formula, symmetry, system, method, result
ordered Hg₀.₂Zn₀.₈Te, "Imm2, no. 44", "temperature: 300, bands: hse06, carriers: electrons, doping: 19", "AMSET (r2SCAN's bands fitted to HSE06's, with spin-orbit coupling)", Seebeck coefficient calculated with AMSET at 300 K and an electron concentration of 10¹⁹ cm⁻³ -80 uV/K
Au₃NbTe₄ (gold niobium telluride), "P4̄3m, no. 215", "temperature: 300, bands: hse06, carriers: electrons, doping: 19", "AMSET without the carriers' screening of phonons (r2SCAN's bands fitted to HSE06's, with spin-orbit coupling)", Seebeck coefficient calculated with AMSET at 300 K and an electron concentration of 10¹⁹ cm⁻³ -547 uV/K; maximum n-type power factor at 300 K (AMSET) 49.6 μW/(cm K²); peak n-type ZT at 300 K with an assumed lattice thermal conductivity 0.92
cubic Cu₃N, -, -, AMSET in r2SCAN with spin-orbit coupling, Seebeck coefficient calculated with AMSET at 300 K and an electron concentration of 10¹⁹ cm⁻³ -291 uV/K
K3Au3P2, R-3m, "temperature: 300, carriers: electrons, doping: 19", AMSET in r2SCAN, Seebeck coefficient calculated with AMSET at 300 K and an electron concentration of 10¹⁹ cm⁻³ -327 uV/K
Cu₂PdWTe₄ (copper palladium tungsten telluride), "P4̄2m, no. 111", "temperature: 300, bands: hse06, carriers: electrons, doping: 19", "AMSET (r2SCAN's bands fitted to HSE06's, with spin-orbit coupling)", Seebeck coefficient calculated with AMSET at 300 K and an electron concentration of 10¹⁹ cm⁻³ -434 uV/K; maximum n-type power factor at 300 K (AMSET) 22.5 μW/(cm K²); peak n-type ZT at 300 K with an assumed lattice thermal conductivity 0.50
Ga₉As₇S₂Cl₂, "Imm2, no. 44", "temperature: 300, bands: hse06, carriers: electrons, doping: 19", "AMSET (r2SCAN's bands fitted to HSE06's, with spin-orbit coupling)", Seebeck coefficient calculated with AMSET at 300 K and an electron concentration of 10¹⁹ cm⁻³ -109 uV/K
sulvanite-type NbCu₃Se₄, -, -, "AMSET (r2SCAN's bands fitted to HSE06's, with spin-orbit coupling)", Seebeck coefficient calculated with AMSET at 300 K and an electron concentration of 10¹⁹ cm⁻³ -442 uV/K; electrical conductivity at an electron concentration of 10¹⁹ cm⁻³ and 300 K (AMSET) 69 S/cm; inverse electron lifetime due to polar phonons in the impurity-free crystal at 300 K 8.1 per ps; ratio of POP to total scattering rate for electrons in the pristine crystal at T = 300 K 65 %
Tl₃SCl, "C2/m, no. 12", -, "AMSET (r2SCAN's bands fitted to HSE06's, with spin-orbit coupling)", Seebeck coefficient calculated with AMSET at 300 K and an electron concentration of 10¹⁹ cm⁻³ -269 uV/K; inverse electron lifetime due to polar phonons in the impurity-free crystal at 300 K 129.6 per ps; ratio of POP to total scattering rate for electrons in the pristine crystal at T = 300 K 94 %
Rb₂ScInO₄ (rubidium scandium indium oxide), "P2/m, no. 10", "temperature: 300, carriers: electrons, doping: 19", AMSET in r2SCAN, Seebeck coefficient calculated with AMSET at 300 K and an electron concentration of 10¹⁹ cm⁻³ -141 uV/K